Ta3Nb4Rh (P4/mmm), (110) facet, film 9.2 angstroms in thickness
functional: PBEsol
DOS within ~0.2 eV of EF: 1.192 states/eV per atom